DFT-r2SCAN predicts that ScLuO3 [P6_3cm] has an electron effective mass for density of states calculations of 4.1 mₑ, a conduction-band effective DOS at 300 K of 2.1e+20 cm^-3, an energy of the next conduction band above the lowest one of 0.00 eV, a mh of 3.9 mₑ, a valence band DOS mass of 4.2 mₑ and a NV (300 K) of 2.2e+20 cm^-3.
DFT-r2SCAN gives double perovskite OsPr2LiO6 an elastic modulus c46 of 5.8 GPa.
r²SCAN+rVV10 gives SnMgBr4 [P2/m] an average Bader charge of Mg of 1.72 e, an average Bader charge of Sn of 1.17 e and an average Bader charge of Br of -0.72 e.
DFT-r2SCAN gives Y3AsS6 [Cmc2_1] a heat of formation of -1.79 eV per atom.